First-principles data

| Formula | System | Theory | Result |
|---|---|---|---|
| gaseous SnCl3(OCH2CF3)⁻ | doublet, anion of: trichloro(2,2,2-trifluoroethoxo)tin | ωB97X-D3(BJ) | Hirshfeld charge q(Sn) 0.41 e; minimum Hirshfeld charge on a single Cl atom -0.35 e; highest Hirshfeld charge on any Cl atom -0.30 e; Hirshfeld charge on the 2,2,2-trifluoroethoxo ligand -0.42 e; spin population (Hirshfeld) of the tin atom 0.45; min. Hirshfeld spin on one Cl atom 0.09 |
| gaseous SnCl2(NCMe)⁺ | doublet, cation of: (acetonitrile)dichlorotin | ωB97X-D3(BJ) | Hirshfeld charge q(Sn) 0.72 e; Hirshfeld charge per Cl atom -0.06 e; Hirshfeld charge on the acetonitrile ligand 0.41 e; spin population (Hirshfeld) of the tin atom 0.59; Hirshfeld spin population on each Cl atom 0.18; Hirshfeld spin population on the acetonitrile ligand 0.05 |
| gaseous SnCl4(OMe2)⁺ | doublet, in loosely held pieces, cation of: tetrachloro(dimethyl ether)tin | ωB97X-D3(BJ) | Hirshfeld charge q(Sn) 0.58 e; minimum Hirshfeld charge on a single Cl atom -0.14 e; highest Hirshfeld charge on any Cl atom -0.06 e; spin population (Hirshfeld) of the tin atom 0.00; min. Hirshfeld spin on one Cl atom 0.00; maximum Hirshfeld spin population ρs(Cl) 0.01 |
| gaseous SnH2(CO) | name: carbonyldihydridotin | ωB97X-D3(BJ) | Hirshfeld charge q(Sn) 0.13 e; Hirshfeld charge per H atom -0.13 e; Hirshfeld partial charge on the carbonyl (CO) ligand 0.12 e |
| gaseous SnMe3(SMe)⁺ | doublet, cation of: (methanethiolato)trimethyltin | ωB97X-D3(BJ) | Hirshfeld charge q(Sn) 0.59 e; net Hirshfeld charge of each methyl (CH3) ligand -0.01 e; Hirshfeld charge on the methanethiolato ligand 0.45 e; spin population (Hirshfeld) of the tin atom 0.02; Hirshfeld spin population of each methyl group bound to the central atom 0.02; Hirshfeld spin population on the methanethiolato ligand 0.95 |
| gaseous SnS⁺ | doublet, cation of: tin monosulfide | ωB97X-D3(BJ) | Hirshfeld charge q(Sn) 0.93 e; Hirshfeld charge q(S) 0.07 e; spin population (Hirshfeld) of the tin atom 0.09; spin population (Hirshfeld) of the sulfur atom 0.91 |
| gaseous Sn(NEtMe)2⁺ | doublet, cation of: bis(ethylmethylamido)tin | ωB97X-D3(BJ) | Hirshfeld charge q(Sn) 0.54 e; least positive Hirshfeld charge on one ethylmethylamido ligand 0.02 e; most positive Hirshfeld charge on one ethylmethylamido ligand 0.44 e; spin population (Hirshfeld) of the tin atom 0.02; lowest Hirshfeld spin population on one ethylmethylamido ligand 0.03; highest Hirshfeld spin population on one ethylmethylamido ligand 0.95 |
| gaseous SnMe3(tBu)⁺ | doublet, cation of: (tert-butyl)trimethyltin | ωB97X-D3(BJ) | Hirshfeld charge q(Sn) 0.63 e; net Hirshfeld charge of each methyl (CH3) ligand -0.01 e; q_Hirshfeld(tBu) 0.41 e; spin population (Hirshfeld) of the tin atom 0.18; Hirshfeld spin population of each methyl group bound to the central atom 0.03; Hirshfeld spin population on the tert-butyl ligand 0.74 |